DFT results

compound & case & method & remark & result \\
\hline
gas-phase reaction Li(iPr-amd) → Li + iPr-amd & iPr-amd: N,N'-diisopropylacetamidinato & PBE0-D3(BJ) & - & Li-N distance to the leaving ligand in the reactant 1.873 Å; total Wiberg-Mayer bond order to the leaving ligand 0.33; Bader charge on the leaving ligand in the reactant -0.91 e; electronic dissociation energy to unrelaxed fragments 383 kJ/mol \\
dissociative electron capture by gaseous BH(OH) to give B(OH) + H⁻ & - & ωB97M-V//ωB97X-D3(BJ) & not checked against measurements & thermochemical threshold energy at 0 K 1.46 eV \\
yttrium ad-atom on a free-standing single sheet of hexagonal BN & - & dielectric-dependent range-separated hybrid r2SCAN & the conduction band edge is a weakly bound state; such values missed their lab check & transition level below conduction band (+2/+1) 7.16 eV; transition level below conduction band (+1/0) 3.73 eV \\
amorphous InGaZnO4 of low density (5.24 g/cm³) & O atom (bonded to 2 Ga and 1 Zn at 1.83 to 1.96 Å), defect-free, quenched sample 2 & HSE06 on r2SCAN geometries & such values missed their lab check; a learned potential made the glass & quadrupole coupling C_Q of ¹⁷O -4.60 MHz \\
In vacancy with added H near the amorphous Al$_2$O$_3$/amorphous In$_3$GaZn$_2$O$_8$ interface & distance from interface 1 into the amorphous In$_3$GaZn$_2$O$_8$: 2.3 Å & HISS & one site in one model; a metastable level in HSE06; the glass itself may hold the carrier; the same calculation in HSE06 missed its lab check & transition level above valence band of amorphous In3GaZn2O8 (0/-1) 3.14 eV \\
Zn at the bcc Mo Σ3(110) twist grain boundary & most energetically favourable site, 1 impurity atom per 0.84 nm² & r2SCAN & - & shortest Zn-Mo distance from the solute 2.69 Å; Bader charge of the Zn solute -0.20 e; Voronoi volume of the Zn solute 15.8 Å³ \\
CCHCHC_ad → 2 CHC_ad on Al/Ir-terminated IrAl(110) & - & RPBE//rev-vdW-DF2 & not checked against measurements & reaction energy (each species adsorbed separately) 0.73 eV \\
Si$_{0.5}$Ge$_{0.5}$(100)-(2×1), one H per dimer atom, with 4.9 HF nm⁻² adsorbed & surface unit cell of 1.23 nm² & r2SCAN+rVV10 & a rebuilt layer, which a real surface needn't reach; one random arrangement of the alloy & mean Bader charge before the modification (surface Ge bonded to 1 H of the added atoms) -0.09 e; mean Bader charge after the modification (surface Ge bonded to 1 H of the added atoms) 0.26 e; mean length of the intact back bonds to Ge, Si before the modification (surface Ge bonded to 1 H of the added atoms) 2.426 Å; mean length of the intact back bonds to Ge, Si after the modification (surface Ge bonded to 1 H of the added atoms) 2.401 Å \\